Simulation summary

Within DFT-r2SCAN, monoclinic La-Co-Au compound La4CoAu2 (C2/m) is found to have a volume-normalised absorption cross-section of a small spherical particle in water over 400–700 nm of 21 μm²/μm³ and a volume-normalised absorption cross-section of a small spherical particle in water over 700–1350 nm of 5.5 μm²/μm³. orthorhombic MgAuO2 (magnesium gold oxide) (Cmmm) was studied in DFT-r2SCAN, where its density of states at the Fermi level equals 0.11 per eV per atom. Within DFT-r2SCAN, tetragonal Ca-La-In compound CaLaIn2 (I4/mmm) is found to have a number of electrons in occupied 5p states per In atom of 2.4 and an In 5p-band center vs. EF (occupied states) of -1.63 eV. Within r2SCAN+U, tetragonal Sr2InMoO6 (strontium indium molybdenum oxide) (I4/mmm) is found to have a shortest Mo–O bond length of 1.89 Å, a shortest In–O bond length of 2.11 Å and a shortest Sr–O bond length of 2.87 Å. orthorhombic Ca-Mg-Pd compound CaMg3Pd (Pnma) was studied in DFT-r2SCAN, where its average Bader charge of Ca equals 1.30 e, its average Bader charge of Mg equals 0.86 e and its average Bader charge of Pd equals -3.89 e. The 193Ir Mössbauer parameters of monoclinic Ca-Ir-Al compound Ca2Ir3Al9 (C2/c) was studied in DFT-r2SCAN, where its mean isomer shift δ with respect to metallic iridium equals 0.57 mm/s. Within DFT-r2SCAN, orthorhombic La2Ga3Ge (lanthanum gallium germanide) (Fmmm) is found to have a number of electrons in occupied 4p states per Ga atom of 2.2, a Ga 4p-band center vs. EF (occupied states) of -2.74 eV, a number of electrons in occupied 4s states per Ge atom of 1.2, a Ge 4s-band center vs. EF (occupied states) of -9.09 eV, a number of electrons in occupied 4p states per Ge atom of 2.8 and a Ge 4p-band center vs. EF (occupied states) of -2.96 eV. hexagonal AmTiSi3O9 (P-6c2) was studied in r2SCAN+U, where its magnetic moment per atom equals 0.50 μ_B/atom. Within DFT-r2SCAN, hexagonal CuIn3Ga3Ge2 (copper indium gallium germanide) (P-62m) is found to have a Drude plasma frequency of 6.97 eV, a vF,rms of 9.83 ×10⁵ m/s, a product of resistivity and mean free path of 10.5 ×10⁻¹⁶ Ω m², a plasma frequency along the direction where it is lowest of 6.96 eV, a max. plasma freq. of 6.99 eV and a resistivity–mean free path product along the best axis of 10.4 ×10⁻¹⁶ Ω m². Within r2SCAN+rVV10, orthorhombic BiSbO3 (Pnnm) is found to have a magnitude of CQ(Sb) of 561 MHz and a highest Sb NQR frequency of 163 MHz. Within DFT-r2SCAN, orthorhombic Ba-Mg-Ag-Ga compound BaMgAgGa2 (Imm2) is found to have an average Bader charge of Ba of 1.22 e, an average Bader charge of Mg of 1.42 e, an average Bader charge of Ag of -1.09 e and an average Bader charge of Ga of -0.77 e. orthorhombic ScMn10Si2 (scandium manganese silicide) (Cmcm) was studied in DFT-r2SCAN, where its average Bader charge of Sc equals 1.56 e, its average Bader charge of Mn equals 0.03 e and its average Bader charge of Si equals -0.94 e. Within DFT-r2SCAN, monoclinic Ba7Au4O (barium gold oxide) (C2/m) is found to have a Vzz at the O nucleus of 3.05 ×10²¹ V/m², a (Vxx − Vyy)/Vzz at the O site of 0.87, a magnitude of CQ(O) of 1.89 MHz and a highest O NQR frequency of 0.509 MHz. Within DFT-r2SCAN, Ta4WGeB2 (I4/mcm) is found to have a Vzz at the Ta nucleus of -9.73 ×10²¹ V/m², a (Vxx − Vyy)/Vzz at the Ta site of 0.56, a magnitude of CQ(Ta) of 746 MHz, a highest Ta NQR frequency of 155 MHz, a Vzz at the W nucleus of 13.6 ×10²¹ V/m² and a (Vxx − Vyy)/Vzz at the W site of 0.00. Within DFT-r2SCAN, tetragonal Zr-Rh-Zn compound ZrRh4Zn3 (P4/mmm) is found to have a volume-normalised absorption cross-section of a small spherical particle in water over 400–700 nm of 12 μm²/μm³ and a volume-normalised absorption cross-section of a small spherical particle in water over 700–1350 nm of 5.7 μm²/μm³. Within r2SCAN+rVV10, tetragonal SrPdSb (strontium palladium antimonide) (I4_1md) is found to have a magnitude of CQ(Pd) of 155 MHz, a highest Pd NQR frequency of 46.6 MHz, a Vzz at the Sb nucleus of -2.98 ×10²¹ V/m², a (Vxx − Vyy)/Vzz at the Sb site of 0.66, a magnitude of CQ(Sb) of 39.2 MHz and a highest Sb NQR frequency of 11.0 MHz. monoclinic LaInGeS4 (P2_1) was studied in r2SCAN+rVV10, where its mh* (3° from c) equals 0.45 m0, its effective mass of holes at 3° to the bc-plane normal equals 1.0 m0 and its mh* along b equals 1.7 m0. Within DFT-r2SCAN, tetragonal Ca5Si2P (I4/mcm) is found to have a slope of ln(magnetic moment) vs. ln(volume) of -0.17 and a K of 44.9 GPa. Within DFT-r2SCAN, orthorhombic Er-Co-Ga compound ErCoGa (Pnma) is found to have an Er-5d N(EF) per eV per Er atom of 0.60, a Co-3d N(EF) per eV per Co atom of 0.72, a Ga-4s N(EF) per eV per Ga atom of 0.026 and a Ga-4p N(EF) per eV per Ga atom of 0.37. Within r2SCAN+rVV10, monoclinic Tl2TbHoS4 (thallium terbium holmium sulfide) (P2/m) is found to have a mean atomic volume of 25.6 A^3/atom. monoclinic Rb2SrUS4 (rubidium strontium uranium sulfide) (P2/m) was studied in r2SCAN+rVV10, where its average Bader charge of Rb equals 0.80 e, its average Bader charge of Sr equals 1.52 e, its average Bader charge of U equals 2.13 e and its average Bader charge of S equals -1.31 e. hexagonal Ba-Ir-In compound BaIr2In9 (P6/mmm) was studied in DFT-r2SCAN, where its average Bader charge of Ba equals 1.30 e, its average Bader charge of Ir equals -1.36 e and its average Bader charge of In equals 0.16 e. FeCuP6 (C2/m) was studied in DFT-r2SCAN, where its average Bader charge of Fe equals 0.34 e, its average Bader charge of Cu equals 0.31 e and its average Bader charge of P equals -0.11 e. Within DFT-r2SCAN, Zr3Ni20B6 (Fm-3m) is found to have an average atomic basin volume of zirconium from Bader analysis of 11.8 Å3, an average atomic basin volume of nickel from Bader analysis of 10.9 Å3 and an average atomic basin volume of boron from Bader analysis of 7.5 Å3. Within DFT-HSE06, cubic Fr2LiPuI6 (francium lithium plutonium iodide) (Fm-3m) is found to have a theoretical electronic band gap of 2.92 eV. Within DFT-r2SCAN, monoclinic Co2PdSe4 (cobalt palladium selenide) (C2/m) is found to have a CIELAB lightness L* of 77, a CIELAB red-green coordinate a* of 1, a CIELAB b* of 5 and a C* value in CIELAB color space of 5. Within DFT-r2SCAN, cubic MoSCl (F-43m) is found to have a theoretical electronic band gap of 1.10 eV. Within DFT-r2SCAN, orthorhombic ordered Mg0.75Zn0.25 (Cmcm) is found to have an ε2^inter(3 eV) of 4.2 and an ε2^inter(5 eV) of 0.86. Within DFT-r2SCAN, triclinic Sc(SeO3)(OH) (P-1) is found to have an effective mass of electrons of 3.40 m0. Within r2SCAN+U shifted to the HSE06 gap, monoclinic Mg2Nb2VO8 (magnesium niobium vanadium oxide) (C2/c) is found to have a theoretical absorption onset relative to the band gap of 0.04 eV, a direct absorption onset at α = 10 μm⁻¹ of 2.27 eV, a direct contribution to the absorption coefficient at 589 nm of 3.1 per μm and an ideal PCE at 0.5 μm absorber thickness (direct transitions only) of 21.2 %. SrCu3Sn4O12 (Im-3) was studied in DFT-r2SCAN, where its elastic constant C11 equals 354 GPa, its elastic constant C12 equals 121 GPa and its elastic constant C44 equals 87.4 GPa. tetragonal ordered SnAs0.75P0.25 (P4/mmm) was studied in DFT-r2SCAN, where its Drude plasma frequency equals 8.57 eV, its vF,rms equals 14.3 ×10⁵ m/s, its product of resistivity and mean free path equals 9.78 ×10⁻¹⁶ Ω m², its plasma frequency along the direction where it is lowest equals 8.56 eV, its max. plasma freq. equals 8.57 eV and its resistivity–mean free path product along the best axis equals 9.70 ×10⁻¹⁶ Ω m².